Calculated properties

| compound | symmetry | case | functional | remark | result | measured |
|---|---|---|---|---|---|---|
| CoNiAl2 | Imm2 | neutral Co vacancy (site 3 of 3), supercell of 24 atoms | PBE | doubtful | total magnetization of the cell 1.422 μB | - |
| NbSnS4 | P3m1 | - | r2SCAN+rVV10 | - | density of states within about 0.4 eV of the Fermi energy 0.317 states/eV per atom | - |
| TiVO4 | Cmmm | (010) facet, 9.9 Å thick | r2SCAN | - | density of states within about 0.2 eV of the Fermi energy 0.256 states/eV per atom; spin polarisation near the Fermi level 100 %; maximum atom-resolved spin moment 1.423 μB | - |
| YSc2In2N5 | Immm | - | PBEsol | - | incompressibility 188 GPa | - |
| TiSSe | - | neutral Se vacancy in a sheet, 36-atom cell | PBE | doubtful | WF 5.41 eV | - |
| CaMgF4 | P4/mmm | Na-on-Ca substitution, on 1 of 4 sublattice sites | PBEsol | - | substitution energy 6.71 eV | - |
| Sc2InAlGaN5 | Imm2 | - | LDA | - | m_e* 0.44 m_0 | - |
| Zr4AlPb | P-6m2 | - | PBEsol | - | a-axis lattice constant 4.982 Å; unit cell dimension c 5.886 Å; density ρ 7.863 g/cm3; mean nearest-neighbour distance 2.875 Å; shortest nearest-neighbor distance 2.872 Å | - |
| CoSi2 (cobalt disilicide) | I4/mmm | Zn-on-Si substitution, 1-in-16 doping, with +1% equibiaxial strain parallel to (001) | PBEsol | - | a-axis lattice constant 3.804 Å; unit cell dimension c 5.272 Å; average distance from the dopant site to its 4 nearest neighbors 2.381 Å; ΔV/V (per-atom volumes) 0.646 % | - |
| Sc3Al2N5 | C2/m | (100) facet, 13.2 Å thick | SevenNet-0+D3(BJ) (machine-learned potential) | - | surface energy σ 3.03 J m⁻² | - |
| GaAl5PSb2As3 | Pm | - | PBE | - | density ρ 3.871 g/cm3; mean nearest-neighbour distance 2.495 Å; a-axis lattice constant 7.177 Å; b lattice parameter 4.144 Å; unit cell dimension c 10.15 Å; conventional unit-cell parameter β 90.05 degrees | - |
| LaWB4 | Cmmm | - | PET-MAD-S 1.6 (machine-learned potential) | - | Voigt–Reuss–Hill shear modulus 158.5 GPa; VRH Young's modulus 368.7 GPa; highest Γ-point phonon frequency of the simulation cell 806.0 cm⁻¹; Poisson's ratio ν_H in the Hill approximation 0.164; longitudinal wave velocity of the polycrystalline aggregate 6.665 km s⁻¹; transverse elastic wave velocity in the polycrystal 4.227 km s⁻¹ | - |
| CdMnTe2 | P-3m1 | (11-20) facet, 8.5 Å thick | PBE | - | surface energy σ 0.08 J m⁻² | - |
| Hf4AgIn | C2/m | (100) facet, 17.5 Å thick | rSCAN | doubtful: it includes the strain energy of another functional's geometry | surface energy σ 2.83 J m⁻² | - |
| Al3GaO6 | Cm | Zn-on-Ga substitution, on 1 of 4 sublattice sites | PBE | - | total magnetization of the cell 0.982 μB; maximum atom-resolved spin moment 0.096 μB | - |
| NiCuZn2 | Pmmm | (110) facet, 4.2 Å thick | PBEsol | - | WF 4.67 eV | - |
| Na6S2O8FCl | Fm-3m | Pb-on-Na substitution, on 1 of 12 sublattice sites | PBEsol | doubtful | total magnetization of the cell 1 μB; maximum atom-resolved spin moment 0.139 μB | - |
| TiNiSi | P-62m | - | PBEsol | - | calculated E_gap 0.00 eV | - |
| HfTaC2 | R-3m | F-on-C substitution, on 1 of 14 sublattice sites | PBE | - | a-axis lattice constant 3.231 Å; unit cell dimension c 15.90 Å; average distance from the dopant site to its 6 nearest neighbors 2.460 Å; ΔV/V (per-atom volumes) 1.369 % | - |
| Si2CGe | P63mc | (10-10) facet, 14.7 Å thick | PBE+D3(BJ) | doubtful: it includes the strain energy of another functional's geometry | surface energy σ 0.41 J m⁻² | - |
| SiO2 (silica) | I-4 | (110) facet, 18.8 Å thick | PBEsol | doubtful: it includes the strain energy of another functional's geometry | surface energy σ 1.70 J m⁻² | SiO2 (amorphous): mean surface energy = 0.259 J/m² (296 K, heat of solution) |
| SnPtTe4 | - | film with its surfaces parallel to the (110) planes, ≈11-Å-thick layer, film plane {100} in the underlying cubic frame, outermost Pt exchanged for Ti | HSE06 | - | VBM depth below vacuum 5.38 eV | - |
| rock-salt NaF | Fm-3m | (001) surface, 9.4 Å film | rSCAN | doubtful: it includes the strain energy of another functional's geometry | surface energy σ 0.38 J m⁻² | - |
| CoNi2Si6 | P-3m1 | (10-10) facet, 6.6 Å thick | r2SCAN | doubtful: it includes the strain energy of another functional's geometry | surface energy σ 1.83 J m⁻² | - |
| Ti3CuAl2 | P2/m | (001) surface, 20.4 Å film | PBEsol | - | magnetization M 0.13 μB per atom | - |
| BaSrF4 | Pmn21 | (100) facet, 4.0 Å thick | PBE | - | conduction band minimum below the vacuum level 1.41 eV | - |
| BiSeI (bismuth selenoiodide) | Pnma | (010) facet, 8.4 Å thick | LDA | - | surface energy σ 0.40 J m⁻² | - |
| LaTaO4 (lanthanum tantalate) | Cmc21 | (010) facet, 15.0 Å thick | PBE | - | surface energy σ 0.66 J m⁻² | - |
| W2Te3S | Cm | - | rev-vdW-DF2 | - | m_e* 0.60 m_0 | - |
| α-diplatinum silicide | - | (100) facet, 5.9 Å thick | PBEsol | - | WF 5.12 eV | Pt2Si (I4/mmm): work function = 5.6 eV |
| LiBC5 | Amm2 | (010) facet, 3.8 Å thick | PBE | - | mean nearest-neighbour distance 1.456 Å; height difference between the highest and lowest nuclei in the film 2.554 Å; shortest nearest-neighbor distance 1.253 Å | - |
| In2Al3P5 | Cm | neutral In-on-Al antisite defect (site 1 of 2), supercell of 30 atoms | HSE06@PBE | doubtful | calculated widest band gap in the vicinity of the Fermi level 2.263 eV | - |